DFT results

DFT-r2SCAN gives In2AlP3 (Imm2) a G of 39 GPa and an elastic modulus (E) of 101 GPa. DFT-r2SCAN predicts that KO6Te2Y (Pnma) has a calculated density of 4.52 g/cm^3, a formation energy with respect to competing phases of -27 meV per atom and an E_coh of 4.69 eV/atom. HSE06 with spin-orbit coupling where it matters, at 300 K predicts that Ga4Se7Sr (Pc) (carriers: electrons) has an n-type DOS effective mass md* at the HSE06 level of 0.20 m_e. DFT-r2SCAN gives a (10-17)-oriented surface of RbScTe2 (R-3m) a specific surface energy of 0.30 J/m^2. DFT-r2SCAN predicts that Nb4O9Sr2Ta (P4/mmm) has a formation enthalpy of -2.82 eV/atom. DFT-r2SCAN predicts that the (101) surface of SrZnBi2 (I4/mmm) has an electron work function of 3.76 eV. r²SCAN+rVV10 predicts that Al7As8In (F-43m) has a bulk elastic modulus of 75 GPa. G0W0 from r²SCAN predicts that AgO5SbSi (Pnna) (gap: G0W0, wavelength: 589, thickness: 500) has a calculated G0W0 band gap used for the scissor correction of the spectrum of 4.68 eV.